First-principles data

tetragonal TlS (I4/mcm), (101) surface, 5.1 Å film by PET-OMAD-S (machine-learned potential) => surface energy per unit area 0.23 J m⁻²
triclinic CuWO$_4$, Hf incorporated on the Cu sublattice, 1 in 4 by GGA-PBEsol (remark: not the ground state) => maximum site-projected spin moment 0.308 μB
Sr$_4$AlGa$_5$ (Amm2, No. 38) by r2SCAN meta-GGA => electronic density of states near the Fermi level (within about 0.4 eV) 0.530 states/eV per atom, modulus of rigidity (Hill average) 28.65 GPa, E$_{VRH}$ 69.18 GPa, Poisson's ratio from the Hill-averaged bulk and shear moduli 0.207, longitudinal acoustic velocity (polycrystalline average) 4.261 km/s, aggregate shear-wave velocity V$_S$ 2.589 km/s
AlBN$_2$ (R3m, No. 160), neutral B antisite on the Al site, 52-atom cell, from the pure elements by PET-OMat-S (machine-learned potential) => ΔE$_f$ 0.05 eV
Si$_3$CGe$_2$ (P3m1, No. 156) by r2SCAN meta-GGA => formation energy 0.32 eV atom⁻¹
Tl$_2$InTiCl$_6$ (R$\bar{3}$, No. 148), Pt incorporated on the Ti sublattice, 1 in 4 by MS-PBEl (remark: doubtful: it includes the strain energy of another functional's geometry) => substitution energy 4.71 eV
LaY5As6 (C2/m) by SevenNet-0 (machine-learned potential) => compression modulus 71 GPa
Co$_3$Si (Cmcm, No. 63), (110) face, 14.2 Å film by BLYP => electronic density of states near the Fermi level (within about 0.2 eV) 0.763 states/eV per atom, degree of spin polarisation around E$_F$ -32.29 %, maximum site-projected spin moment 1.558 μB
CrSi2 (Fddd), (001) surface, 10.5 Å film by GGA-PBEsol => theoretical bandgap 0.00 eV; vs expt.: bulk CrSi2 (C40, P6222): band gap = 0.35 eV (single crystal)
CuZn$_2$GaTe$_4$ (I$\bar{4}$2m, No. 121) by DD-RSH-CAM => theoretical largest E$_g$ near the Fermi energy 2.026 eV, theoretical highest occupied to lowest unoccupied eigenvalue gap 2.026 eV
Cr$_2$Ti$_3$CN$_4$ (R3m, No. 160) by HSE06 hybrid DFT => maximum site-projected spin moment 2.543 μB
CoPt$_5$Ni$_4$ (P4/mmm, No. 123), (110) face, 3.8 Å film by r2SCAN meta-GGA => surface energy per unit area 2.26 J m⁻²
SnSi (P2$_1$, No. 4) by SCAN0 => median optical transition energy 3.444 eV
Ni$_3$Au$_5$ (Cmmm, No. 65), Cd incorporated on the Au sublattice (site 1 of 3), 1 in 20 by r2SCAN meta-GGA => substitution energy -0.51 eV
CaRh$_2$GaSi (I4mm, No. 107), (100) face, 6.2 Å film by GGA-PBEsol => theoretical bandgap 0.00 eV
stannite Cu$_2$CdSnTe$_4$, Ca incorporated on the Cu sublattice, 1 in 8 by r2SCAN meta-GGA => a 6.342 Å, c-axis lattice parameter 12.56 Å, average nearest-neighbor distance at the 4-coordinate dopant site 2.993 Å, relative change in volume per atom 4.411 %